Calculated properties

BaCr2As2 (I4/mmm), (101) surface, 3.9 Å film by DFT (PBE) (remark: not the ground state) -> mean nearest-neighbor separation 2.610 Å, distance between the top and bottom atomic planes of the slab 2.536 Å, minimum interatomic distance 2.447 Å